Relaxed structures from a DFT study of the aqueous cleavage of the Si-O bond of Si(OH)3-OSi(OH)3 (a cluster model of SiO2) by acid hydrolysis with H3O⁺; 6 further explicit waters

They can include metastable forms and fragments. Learned potentials proposed many of the starting structures.

The reactants' complex (21 H, 14 O and 2 Si atoms, charge +1, singlet), relaxed in B3LYP-D4 in a continuum of water:
37
pbc="F F F"
O -0.017 3.624 1.057
Si -0.214 2.166 0.344
O 0.429 2.303 -1.155
O -1.806 1.854 0.271
O 0.563 1.005 1.165
Si 1.491 -0.244 1.603
O 1.022 -1.603 0.811
O 3.016 0.197 1.173
O 1.421 -0.531 3.193
O -1.065 1.64 -3.324
O -2.574 -0.686 -0.319
O -1.514 -2.386 1.478
O 2.708 0.918 -1.534
O 1.215 -1.333 -1.889
O -1.23 -0.768 -2.527
O -0.94 -1.471 4.04
H -0.422 3.778 1.924
H 1.304 1.868 -1.335
H -2.11 0.932 0.074
H 1.081 -1.595 -0.179
H 3.75 -0.405 1.371
H 0.557 -0.861 3.572
H -0.553 2.015 -2.563
H -1.218 0.207 -2.88
H -1.912 2.113 -3.331
H -3.528 -0.824 -0.427
H -2.266 -1.355 0.353
H -0.572 -2.264 1.202
H -1.707 -3.33 1.365
H 3.088 0.747 -0.645
H 3.429 1.265 -2.082
H 1.64 -2.043 -2.394
H 1.819 -0.549 -1.938
H -1.77 -0.774 -1.661
H -0.268 -1.009 -2.298
H -1.556 -0.764 4.289
H -1.293 -1.836 3.195

The products' complex (21 H, 14 O and 2 Si atoms, charge +1, singlet), relaxed in B3LYP-D4 in a continuum of water:
37
pbc="F F F"
O 1.981 -1.029 -2.251
Si 0.739 -1.828 -1.568
O 1.003 -2.168 0.01
O 0.572 -3.295 -2.267
O -0.599 -0.903 -1.785
Si -0.784 2.653 -1.001
O -1.556 1.907 0.229
O -1.674 3.985 -1.322
O -0.674 1.724 -2.326
O -0.616 -3.368 1.814
O -2.715 -0.55 -0.127
O 2.751 1.186 -0.873
O -0.235 0.774 2.28
O 0.763 3.039 -0.576
O -1.894 -1.22 2.23
O 2.121 -0.161 1.388
H 2.275 -0.179 -1.833
H 1.443 -1.47 0.569
H 0.157 -3.353 -3.14
H -1.031 1.556 0.998
H -1.454 4.527 -2.095
H -0.592 0.743 -2.2
H -0.083 -3.684 2.561
H -1.366 -2.111 2.127
H 0.031 -3.047 1.136
H -3.641 -0.627 -0.408
H -2.507 0.415 -0.08
H 3.609 1.59 -1.075
H 2.099 1.926 -0.828
H 0.679 0.479 2.017
H -0.136 1.293 3.094
H -1.394 -0.974 -1.202
H 0.916 3.635 0.174
H -2.321 -1.031 1.326
H -1.219 -0.468 2.352
H 2.501 0.383 0.652
H 2.849 -0.352 1.999

An intermediate (21 H, 14 O and 2 Si atoms, charge +1, singlet), relaxed in B3LYP-D4 in a continuum of water:
37
pbc="F F F"
O 1.231 -0.304 1.572
Si 1.329 0.78 0.339
O 1.53 2.326 0.872
O 2.638 0.432 -0.549
O -0.065 0.788 -0.473
Si -1.456 0.062 -0.984
O -0.469 -1.489 -1.596
O -2.211 -0.982 0.091
O -1.872 0.185 -2.586
O 1.004 -2.762 0.253
O -2.428 1.419 -0.445
O 1.362 -1.208 -3.454
O -0.374 3.849 2.086
O -2.224 2.101 1.966
O -1.302 -0.278 2.614
O 3.037 -2.08 -1.456
H 0.386 -0.309 2.087
H 2.404 2.581 1.206
H 2.827 -0.488 -0.866
H 0.17 -1.354 -2.364
H -2.063 -1.93 -0.038
H -2.382 0.978 -2.806
H 0.021 -2.027 -0.916
H 0.7 -3.557 0.716
H 1.119 -2.063 0.934
H -0.579 4.622 1.536
H -1.581 -0.775 3.398
H 2.091 -1.588 -2.912
H 1.256 -1.81 -4.207
H -3.378 1.328 -0.618
H 0.356 3.375 1.617
H -1.497 2.831 2.036
H -2.322 1.853 0.949
H -1.87 1.263 2.395
H -1.738 -0.703 1.837
H 2.441 -2.566 -0.84
H 3.908 -2.499 -1.393

An intermediate (21 H, 14 O and 2 Si atoms, charge +1, singlet), relaxed in B3LYP-D4 in a continuum of water:
37
pbc="F F F"
O 1.755 -1.404 -2.488
Si 0.973 -0.204 -1.677
O 2.084 0.771 -0.94
O 0.226 0.729 -2.798
O -0.023 -0.829 -0.586
Si -1.054 -2.204 -0.359
O -0.34 -2.984 -1.679
O -2.399 -1.152 -0.546
O -0.401 -2.349 1.221
O -0.459 1.633 1.94
O 3.215 -0.344 1.307
O 0.843 -0.572 2.44
O -2.093 -3.599 -0.13
O -2.38 1.245 0.188
O 0.939 3.016 0.114
O -1.185 2.75 -1.553
H 1.226 -2.228 -2.425
H 2.56 0.383 -0.168
H -0.322 1.478 -2.469
H -0.696 -3.867 -1.849
H -3.268 -1.576 -0.483
H -0.732 -3.087 1.752
H 0.101 2.234 1.375
H 1.485 2.292 -0.284
H -0.692 2.139 2.735
H 3.852 0.203 1.797
H 3.663 -1.194 1.162
H 1.763 -0.492 2.037
H 0.356 0.301 2.268
H -2.376 0.247 -0.134
H -2.713 -3.547 0.61
H -2.014 1.835 -0.555
H -1.711 1.34 0.939
H 1.537 3.759 0.283
H 0.326 -1.332 1.92
H -1.608 3.519 -1.967
H -0.439 3.089 -0.997

An intermediate (21 H, 14 O and 2 Si atoms, charge +1, singlet), relaxed in B3LYP-D4 in a continuum of water:
37
pbc="F F F"
O 1.87 -1.624 -2.142
Si 1.034 -0.42 -1.424
O 2.086 0.607 -0.707
O 0.187 0.394 -2.539
O 0.058 -1.041 -0.228
Si -1.351 -2.502 -0.373
O -2.628 -3.619 -0.473
O -2.363 -1.252 0.124
O -0.46 -3.337 0.749
O -0.488 2.097 2.077
O 3.322 -0.166 1.575
O 0.602 -0.414 2.17
O -0.825 -2.528 -1.953
O -2.296 1.281 0.43
O 0.987 3.049 0.014
O -1.169 2.519 -1.535
H 1.304 -2.37 -2.407
H 2.604 0.308 0.084
H -0.354 1.174 -2.263
H -2.371 -4.549 -0.526
H -3.279 -1.538 0.265
H 0.42 -2.996 0.962
H 0.099 2.584 1.443
H 1.51 2.257 -0.255
H -0.718 2.716 2.788
H 3.882 0.502 2.002
H 3.861 -0.973 1.548
H 1.58 -0.327 2.143
H 0.26 0.501 2.296
H -2.253 0.265 0.297
H -1.338 -3.106 -2.536
H -1.957 1.747 -0.409
H -1.642 1.562 1.163
H 1.595 3.803 -0.007
H 0.255 -0.757 0.749
H -1.612 3.211 -2.051
H -0.415 2.944 -1.051
